First-principles data

With PET-MAD, on structures that it relaxed and DFT didn't, we obtain for the (012) surface of Mn3CoB4 (space group Pm) (remark: on the MnB side of (012), next to B and Mn) an energy of H2O's fragments side by side by a learned potential, which relaxed the structures of -1.13 eV.
With PET-MAD, on structures that it relaxed and DFT didn't, we obtain for the (11-20) surface of YInO3 (space group P63cm) (remark: on (11−20), O next to In, H to O) an energy of H2O's fragments side by side by a learned potential, which relaxed the structures of -1.73 eV.
Calculations on the (001) face of HfCo3Si2 (space group Pmmn, No. 59) with PET-MAD, on structures that it relaxed and DFT didn't (remark: on (001), O next to Hf, H to Co) yield an energy of H2O's fragments side by side by a learned potential, which relaxed the structures of -2.18 eV.
Calculations on the (010) face of Ti3V3Ge5 (space group C2/m, No. 12) with PET-MAD, on structures that it relaxed and DFT didn't (remark: on (010), O next to V, H to Ge and Ti) yield an energy of H2O's fragments side by side by a learned potential, which relaxed the structures of -1.23 eV.
With PET-MAD, on structures that it relaxed and DFT didn't, we obtain for the (131) surface of ZrTi5N6 (space group C2/m) (remark: on (131), O next to Zr, H to N) an energy of H2O's fragments side by side by a learned potential, which relaxed the structures of -0.86 eV.
With PET-MAD, on structures that it relaxed and DFT didn't, we obtain for the (100) surface of MgCu4In (space group F-43m) (remark: on (100), next to Cu and Mg) an energy of H2O's fragments side by side by a learned potential, which relaxed the structures of -1.57 eV.
Calculations on the (210) surface of FeNiSi (space group Pnma) with PET-MAD, on structures that it relaxed and DFT didn't (remark: on (210), O next to Fe and Si, H to Fe and Ni) yield an energy of H2O's fragments side by side by a learned potential, which relaxed the structures of -1.34 eV.
With PET-MAD, on structures that it relaxed and DFT didn't, we obtain for the (131) surface of TaFeB3 (space group Cmcm) (remark: on (131), O next to Ta, H to B and Fe) an energy of H2O's fragments side by side by a learned potential, which relaxed the structures of -0.91 eV.